CaRuO4 [Pbcn] by r2SCAN shifted to the HSE06 gap => theoretical onset above band gap 0.04 eV, onset of direct absorption at 10 per μm 2.24 eV, direct absorption at 589 nm 0.00 per μm, efficiency of an ideal solar cell 0.5 μm thick by direct absorption 18.7 %